amorphous In-Ga-Zn oxide (In:Ga:Zn = 1:3:6), Zn atom (neighbours O at 1.89, 2.00 and 2.02 Å; H at 1.65 Å; nearest metal Zn at 2.90 Å; 1.65 Å from the defect) at an O vacancy holding one H (charge +1; as H on metal; the missing O was bonded to 1 In, 1 Ga and 2 Zn; nearest metals Zn at 1.9 Å, Zn at 2.0 Å, Ga at 2.4 Å, In at 2.4 Å and Zn at 2.9 Å) by HSE06 on r²SCAN geometries (remark: such values missed their lab check; a learned potential made the glass) -> ⁶⁷Zn quadrupole coupling constant (C_Q) 18.4 MHz, EFG asymmetry parameter η 0.75
the reaction CH3C(CH2)NC(CH2)NC(CH2)CH3* → CH3C(CH)NC(CH2)NC(CH2)CH3* + H* on Al/Cu-terminated η2-CuAl(001) (axes b < c < a) by rev-vdW-DF2 (remark: not checked against measurements) -> reaction energy with each species adsorbed separately 0.02 eV
isolated Pd atom on F–Si(111) with one F bonded to every outermost Si atom by r²SCAN+rVV10 (remark: the adatom is metastable, as it's lower once it enters or rearranges the surface; it lies within the top layers, so is no ordinary adatom; an idealized termination) -> minimum adatom–Si distance in the ground-state adsorption geometry 2.38 Å, vertical distance above the outermost atom of the clean surface, at the minimum-energy site -1.46 Å, absolute value of the Hirshfeld-projected spin moment on the adatom, most stable site 0.00 Bohr magnetons
amorphous phase of In-Ga-Zn-O with 3:1:1 cation stoichiometry, In atom (neighbours O at 2.08, 2.15, 2.16, 2.23 and 2.30 Å; H at 1.97 Å; nearest metal Ga at 3.06 Å; 1.97 Å from the defect) at an O vacancy holding one H (charge +1; as H on metal; the missing O was bonded to 3 In; nearest metals In at 2.0 Å, In at 2.1 Å, In at 2.3 Å, Zn at 2.8 Å and Ga at 3.3 Å) by r²SCAN ΔSCF (remark: not checked against measurements; a learned potential made the glass; includes a lasting rearrangement of the glass; without the cell's charged background, about 0.2 eV higher per unit of positive charge) -> In 3d binding energy relative to the average for indium in the defect-free film -0.04 eV
B in-diffusion saddle point at the (10-10)-oriented Ru surface, 1.4 × 10¹⁴ B atoms/cm², between the preferred subsurface site in the top 2.15 Å and the preferred site 2.15–4.3 Å deep by rev-vdW-DF2 -> signed vertical distance of B above the clean slab's top atoms -2.55 Å, B–Ru nearest-neighbour distance 1.85 Å, q<sub>Bader</sub>(B) 0.54 e
a single V adatom on Mo(100) by r²SCAN+rVV10 (remark: this method missed its lab check on metal adatoms; the slab's magnetism may be an artefact) -> adsorption energy referenced to the isolated gas-phase atom (negative if bound) -4.818 eV
argutite (GeO<sub>2</sub>), Si-vacancy pair (SiGe–VGe), charge -3, spin 1/2, about C1 symmetry, nucleus: O with 1 Si at 1.80 Å and 2 Ge at 1.90 to 1.96 Å, 2.32 Å from the atom with the most spin by DD-PBE0 on HSE06 geometries -> isotropic ¹⁷O hyperfine constant A<sub>iso</sub> -29.0 MHz, axial component of the ¹⁷O hyperfine tensor, (A∥ − A<sub>iso</sub>)/2 -20.8 MHz, C<sub>Q</sub>(¹⁷O) 5.97 MHz, ∫(ρ↑ − ρ↓) dV over the atom's Voronoi cell 0.114 electrons
a single Ir adatom on bare InP(110), including any reaction with the surface by rev-vdW-DF2 (remark: the same calculation in r2SCAN+rVV10 missed its lab check; it reacts with the surface, and a lower structure may well be missing) -> E<sub>bind</sub> vs. free atom (> 0 if bound) 6.85 eV
wurtzite GaN (P63mc), Li on Ga's site next to Mg on Ga's site, net spin 1 μB at charge -2 and 0 μB at charge -3 by DD-r²SCAN (remark: the pair isn't bound at some charges) -> (2−/3−) level relative to the valence band maximum 2.27 eV, (2−/3−) level's depth below the conduction band minimum 1.43 eV
bare monoclinic ZrO2(-111), reaction SiH3(NiPr2) → SiH3* + NiPr2* (dissociative adsorption), 1.33 nm² cell by rev-vdW-DF2//r²SCAN+rVV10 (remark: r2SCAN+rVV10 missed its lab check on barriers; a barrierless path may exist) -> ΔE‡ relative to the adsorbed reactants 0.53 eV, E(TS) − E(separated reactants) -0.53 eV, reverse activation energy 0.65 eV, overall activation energy (maximum energy increase from any state to any later state) 0.53 eV
substrate-free ZrO<sub>2</sub> film with a thickness of 6 cation layers, cut parallel to the (111) plane of the polar Pca21 crystal, polar axis c, 1 × (OH⁻ on +P face, H⁺ on −P face) per 46 Å² cell, 2 Gd on Zr sites and 1 O vacancy per cell, dopants in the outermost cation plane on the positive side by one-shot HSE06 on r²SCAN+rVV10 orbitals and geometries (remark: the same calculation in r2SCAN+rVV10 missed its lab check; includes a lasting rearrangement of the host; the doped film is only metastable with the dopants in the middle) -> energy change on dopant segregation from the film center (negative if energetically preferred) -1.092 eV per Gd
restructured α-cristobalite-phase SiO<sub>2</sub>(101) with NH<sub>2</sub> present, after adsorbing 2.5 HF per square nanometre, removal of one surface atom as H2O(g), surface area of 1.63 nm² per cell by r²SCAN+rVV10 (remark: not checked against measurements; an upper bound; the surface is metastable, as it has a lower form) -> energy of removal at the most favourable site found, using surface ligands where any are needed 5.57 eV
amorphous phase of In-Ga-Zn-O with 2:1:2 cation stoichiometry, In atom (bonded to 5 O at 2.07 to 2.23 Å) (the lower in coupling of 2 such), sample 5, generated by quenching, no defect introduced by LAK on r²SCAN geometries (remark: such values missed their lab check, which had only other elements; a learned potential made the glass) -> ¹¹⁵In quadrupolar coupling constant C_Q -204 MHz
RhSi (Pnma), Pt migration by the interstitial mechanism, axes b < a < c by DFT (r2SCAN) -> QTAIM (Bader) net atomic charge of Pt at the saddle point -1.29 e, local magnetic moment on Pt in the transition state 0 Bohr magnetons, relaxation volume at the saddle point 20.9 Å^3, minimum Pt-Si distance at the transition state 2.25 Å, minimum Pt-Rh distance at the transition state 2.55 Å
a (111) superlattice of perovskite BaTiO3 and BaSnO3, 1 and 1 cation planes in turn, stress-free, space group Fm-3m, pseudocubic axes a ≤ b ≤ c, single domain at 0 K and fixed strain by DFT (PBEsol) (remark: the same calculation in r2SCAN+rVV10 missed its lab check) -> mean static dielectric constant ε<sub>0</sub> 32.4, zero-frequency relative permittivity along the layer normal 32.4, a-axis static dielectric constant 32.4, static permittivity in the b direction 32.4, static dielectric constant along c 32.4
gas-phase ion-pair formation e⁻ + Mo(C2Me2)(CO)5 → Mo(CO)5⁻ + MeC≡CMe⁺ + e⁻, C2Me2: 2-butyne by PBE0-D3(BJ)//ωB97X-D3(BJ) (remark: not checked against measurements) -> reaction threshold energy from thermochemistry at 0 K 8.21 eV